DFT results

clean Al(111), Zn atom (bonded to 7 Al of the surface) of the adsorbed product of the step ZnEt* → Zn* + Et* (earlier: ZnEt2 dissociates at its bond to Et), surface coverage 0.91 nm⁻² by r2SCAN+rVV10 (remark: the product may have lower forms) -> minimum adsorbate–substrate bond length d(Zn–Al) 2.49 Å, longest Zn–Al(surf) bond length 2.83 Å, Δz above the uppermost heavy atom of the adsorbate-free surface -0.2 Å